First-principles data

Formula	Space group	Case	Theory	Remark	Result	experimental value
alpha-Sn	Fd-3m	+1% biaxial strain in the (111) plane	r2SCAN	-	cell length a 6.600 angstrom; crystallographic density Dx 5.487 g/cm^3; avg. NN distance rNN 2.848 angstrom; shortest center-to-vertex distance in the Sn coordination polyhedron 2.848 angstrom; first-shell Sn bond distance (max.) 2.861 angstrom; perpendicular strain ε⊥ along the (111) normal -0.574 %	unstrained Sn (alpha, Fd-3m): a = 6.489 Å; unstrained Sn (diamond, Fd-3m): density = 5.765 g/cm³ (293 K)
Pd2PtSn	P4/mmm	-	HISS	-	density of electronic states g(E) within roughly 0.2 eV on either side of the Fermi level 0.177 states/eV per atom; average Fermi velocity 3.933 10⁵ m/s; polycrystalline shear modulus in the Voigt-Reuss-Hill approximation 70.60 GPa; Young's modulus E in the Hill approximation 188.4 GPa; stiffness matrix element C11 260.2 GPa; stiffness matrix element C12 171.3 GPa	-
Zr2InMg	P4/mmm	-	PBEsol	-	frequency of the lowest Γ-point optical mode (negative values denote imaginary frequencies) 109.9 cm-1; ρph(300 K) in the ab plane 24.79 μΩ cm; phonon-limited resistivity along the c axis at room temperature 81.54 μΩ cm; λe-ph 0.473; electron mean free path (EMFP) at room temperature 4.407 nm	-
YZrZnCd	I4/mmm	-	PET-MAD-S 1.6 (machine-learned potential)	-	frequency of the lowest Γ-point optical mode (negative values denote imaginary frequencies) 57.38 cm-1	-
NiMoO3	R-3	+2% biaxial strain in the (0001) plane, other dimensions held	r2SCAN	-	frequency of the lowest Γ-point optical mode (negative values denote imaginary frequencies) -280.9 cm-1	-
LuHfGe4	Pm	-	PET-OMAD-S (machine-learned potential)	-	compression modulus 96 GPa	-
CdB2GeO6	R-3	-	AM05	-	mean electronic dielectric constant ε∞ 3.627; static refractive index n(0) averaged over directions 1.904; birefringence (ne − no) -0.133; frequency of the lowest Γ-point optical mode (negative values denote imaginary frequencies) 140.6 cm-1	-
Na5CuO4	C2/m	-	PBEsol	without LO-TO splitting	highest optical phonon frequency at Γ 517 cm-1	-
LaMn2AlGaC	P4mm	-	MS-PBEl	-	net magnetic moment μ 0.34 μ_B/atom	-
In2Ga3Sb2As3	Imm2	-	PBEsol	without LO-TO splitting	highest optical phonon frequency at Γ 243 cm-1	-
Zn2CdTeO6	R3	-	r²SCAN+D4	-	ΔHf -1.44 eV/atom	-
ε-Au3In	-	+1.5% isotropic strain within the (001) plane	HSE06	-	density of electronic states g(E) within roughly 0.2 eV on either side of the Fermi level 0.276 states/eV per atom; direction-averaged in-plane stress σip (positive for tension) 1.987 GPa	-
Ba2HFI2	P-4m2	uniaxially strained by -0.8% along [110]	r2SCAN	-	frequency of the lowest Γ-point optical mode (negative values denote imaginary frequencies) 64.12 cm-1; mean electronic dielectric constant ε∞ 3.823; static refractive index n(0) averaged over directions 1.955	-
niobium monophosphide	Pnma	-	PBEsol	-	λe-ph 0.367; electron mean free path (EMFP) at room temperature 5.031 nm	-
TaNiP	P63/mmc	-	SCAN	-	ΔHf -0.64 eV/atom	-
VCoGe	P63/mmc	-1.6% isotropic strain within the (0001) plane	PBEsol	doubtful: the average over energy may be far from the value at the Fermi level itself, and can even change the other way	density of electronic states g(E) within roughly 0.2 eV on either side of the Fermi level 1.039 states/eV per atom	-
Ti6InSi	P-6m2	-	LDA	-	ΔHf -0.34 eV/atom	-
Y2InN	P63/mmc	-	PBEsol	-	compression modulus 90 GPa	-
TiIrAg2	P4/mmm	-	PBEsol	-	density of electronic states g(E) within roughly 0.2 eV on either side of the Fermi level 0.960 states/eV per atom; average Fermi velocity 2.381 10⁵ m/s; spin polarisation of the electronic states near the Fermi level 22.11 %; polycrystalline shear modulus in the Voigt-Reuss-Hill approximation 42.07 GPa; Young's modulus E in the Hill approximation 117.0 GPa; stiffness matrix element C11 228.8 GPa	-
In6P5Sb	C222	-	PBEsol	-	cell volume per atom 26.8 Å³/atom	-
InAsSSe3	P1	-	PBEsol	without LO-TO splitting	highest optical phonon frequency at Γ 374 cm-1	-
Cu2MgGeSSe3	Cm	P = 2 GPa	r2SCAN	without LO-TO splitting	highest optical phonon frequency at Γ 357 cm-1	-
RuAgBi2O6	R3	-	PBEsol+SOC	-	net magnetic moment μ 0.05 μ_B/atom	-
Ti4Mo3Pt	Pmmm	-	MACE-MPA-0 (machine-learned potential)	without LO-TO splitting	highest optical phonon frequency at Γ 230 cm-1	-